First-principles data

Crystal; Space group; System; observed; Method; Remark; Result
Pt8CuAg; #83; -; -; PBEsol; -; formation energy -0.01 eV per atom
Ga3AlN4; #160; carbon dopant on a nitrogen site (site 4 of 4), 1 in 16; Al0.25Ga0.75N (alloy): optical gap 4.2 eV (film, nanostructure, 10 K, approximate absorption edge, waveguide layer in GaN quantum dot heterostructure, photoluminescence excitation); HSE06; -; "calculated maximum bandgap in the neighbourhood of the Fermi energy 2.480 eV; calculated energy gap between occupied and unoccupied states 0.000 eV; total magnetic moment per cell 1 μ_B; largest local spin magnetic moment μ_spin 0.335 μ_B"
Ca3Pd2Ag(110) surface; #123; 10.0 Å film; -; r2SCAN; -; E_vac − EF 2.89 eV
PtPd3Cu3; R-3; (0001) surface, 8.7 Å film; -; HSE06; -; electronic DOS in a window of about ±0.2 eV centered on the Fermi energy 0.566 states/eV per atom
CoAuIn3; #156; neutral cobalt vacancy, 30-atom cell; -; r2SCAN; doubtful: the average over energy may be far from the value at the Fermi level itself, and can even change the other way; electronic DOS in a window of about ±0.4 eV centered on the Fermi energy 0.376 states/eV per atom
MgCd5S2Te4; #156; phosphorus dopant on a tellurium site (site 3 of 4), 1 in 12; -; r2SCAN; -; substitutional energy 1.54 eV
Fe4Co3PtNi2; Amm2; neutral Pt vacancy, 50-atom cell; -; r2SCAN; -; "electronic DOS in a window of about ±0.4 eV centered on the Fermi energy 0.762 states/eV per atom; spin polarization near the Fermi level -64.68 %; total magnetic moment per cell 90.76 μ_B; largest local spin magnetic moment μ_spin 2.994 μ_B"
CaNbIr2Al; #119; -; -; HSE06; -; calculated VBM–CBM gap 0.00 eV
C15 TiCr2; -; -; -; v2-sregTM; -; electronic DOS in a window of about ±0.4 eV centered on the Fermi energy 0.656 states/eV per atom
V4Ni2P3(010) surface; #38; 15.7 Å film; -; PBEsol; -; "avg. NN distance rNN 2.298 Å; distance between the top and bottom atomic planes of the slab 14.24 Å; minimum interatomic distance 2.181 Å"
LaTa3O9; #62; neutral native lanthanum interstitial, 52-atom cell; undoped LaTa3O9 (perovskite): band gap 3.87 eV; HSE06; -; "calculated maximum bandgap in the neighbourhood of the Fermi energy 3.621 eV; calculated energy gap between occupied and unoccupied states 0.000 eV"
Fe6Co2Pt; #71; -; -; PET-OMat-S (machine-learned potential); doubtful: the cell and its end members may not have kept one structure; alloy formation enthalpy from the I4/mmm parent compounds Co8Pt and Fe8Pt -23.76 meV per atom